Calculated properties

[DFT (PBEsol)] intermetallic Ba3Zn4Ga2 (C2/m): DOS within ~0.4 eV of EF = 0.892 states/eV per atom
[MS1] NaBa3BiO6 (sodium barium bismuth oxide) (R-3c), substitutional Cd on the Na site (Cd_{Na}), 1 in 4: calculated widest DOS gap near the Fermi level EF = 2.196 eV, calculated gap between the highest occupied and lowest unoccupied levels = 0.000 eV
[DFT (PBEsol)] ZnPb3Si2 (zinc lead silicide) (Pn-3m): formation energy = 0.40 eV atom⁻¹
[rev-vdW-DF2] intermetallic MgRh2Bi4 (R-3m), substitutional Ag on the Mg site (Ag_{Mg}), 1 in 4: DOS within ~0.4 eV of EF = 0.569 states/eV per atom
[DFT (PBEsol)] Ag2CrGaF8 (silver chromium gallium fluoride) (Cmmm), (010) surface plane, 3.8 Å film: ionisation energy = 5.97 eV
[DFT (PBEsol)] intermetallic CrPd2Au6 (C2/m), (001) surface plane, 6.1 Å film (remark: not the ground state): surface energy γ = 1.40 J m-2
[HSE06 hybrid DFT] Mg4Rh5Ge (magnesium rhodium germanide) (P4/mmm), (110) surface plane, 8.6 Å film: DOS within ~0.2 eV of EF = 0.455 states/eV per atom
[GAM] intermetallic BaMgGa (P4/nmm), substitutional In on the Mg site (In_{Mg}), 1 in 8: substitutional energy = -0.44 eV
[DFT (PBEsol)] Ba2SrO3 (Immm): G_Hill = 42.15 GPa, Hill-averaged Young's modulus = 107.7 GPa, ν_VRH = 0.278
[HSE06 hybrid DFT] intermetallic RhCo2Ni (P3m1), (11-20) surface plane, 5.1 Å film (remark: doubtful: it includes the strain energy of another functional's geometry): surface energy γ = 1.91 J m-2
[WC] ZrSi2-type HfGe2, (100) surface plane, 9.5 Å film (remark: doubtful: it includes the strain energy of another functional's geometry): surface energy γ = 1.78 J m-2
[HSE06 hybrid DFT] intermetallic Zr2Ni3Sn2 (R3m), (11-20) surface plane, 6.5 Å film: calculated energy gap = 0.00 eV
[HISS] intermetallic CoPtCu2 (P4mm): DOS within ~0.2 eV of EF = 0.320 states/eV per atom, degree of spin polarisation around EF = -33.92 %, maximum local spin moment = 2.369 μB
[MS-PBEl] intermetallic SrZn2InGa (Imm2), (100) surface plane, 8.7 Å film: DOS within ~0.2 eV of EF = 0.437 states/eV per atom
[DFT (PBEsol)] Ga6PAs5 (Pmm2), substitutional Fe on the Ga site (Fe_{Ga}) (site 1 of 4), 1 in 24 (remark: doubtful: the moment doesn't fit the electron count, so bands are partly filled on this k-mesh): net magnetic moment of the simulation cell (spin only) = 4.327 μB, maximum local spin moment = 3.021 μB
[HSE12] CsBr (cesium bromide) (P63/mmc), (10-10) surface plane, 12.9 Å film: ionisation energy = 5.74 eV; vs expt.: CsBr (Pm-3m): ionisation energy = 7.29 eV (photoelectric threshold)
[DFT (PBEsol)] YTaCo4B4 (yttrium tantalum cobalt boride) (P4/mmm), neutral Ta-site vacancy (V_{Ta}), 40-atom cell: DOS within ~0.4 eV of EF = 0.519 states/eV per atom
[SevenNet-0 (machine-learned potential)] VTe2 (vanadium telluride) (R3m), two-dimensional structure, 1 layer (remark: doubtful: it includes the strain energy of another functional's geometry): formation energy = -0.31 eV atom⁻¹
[r2SCAN meta-GGA] VWMoGe6 (vanadium tungsten molybdenum germanide) (Fmm2), (100) surface plane, 7.0 Å film: surface energy γ = 1.66 J m-2
[DFT (PBEsol)] intermetallic Ta4Co7RuAl4 (P-43m): DOS within ~0.4 eV of EF = 0.618 states/eV per atom, degree of spin polarisation around EF = 3.92 %, maximum local spin moment = 0.912 μB, ΔH_mix relative to TaCo2Al (Fm-3m) and TaRu2Al (Fm-3m) = 24.12 meV per atom
[r2SCAN meta-GGA] ZrNb5N6 (zirconium niobium nitride) (P-6m2), substitutional C on the N site (C_{N}) (site 1 of 3), 1 in 24: cell length a = 3.004 Å, c-axis lattice parameter = 16.70 Å, average distance from the dopant site to its 6 nearest neighbors = 2.218 Å, relative change in volume per atom = 0.237 %
[DFT-LDA] MgCN2 (Pnma), (010) surface plane, 4.9 Å film (remark: doubtful: it includes the strain energy of another functional's geometry): surface energy γ = 1.00 J m-2
[r2SCAN meta-GGA] CaScCuS3 (calcium scandium copper sulfide) (Cmcm), substitutional Y on the Sc site (Y_{Sc}), 1 in 6: cell length a = 3.758 Å, unit cell dimension b = 12.52 Å, c-axis lattice parameter = 9.866 Å, average distance from the dopant site to its 6 nearest neighbors = 2.726 Å, relative change in volume per atom = 1.912 %
[rVV10] As2O3 (C2), sheet, 2 layers: ionisation energy = 6.11 eV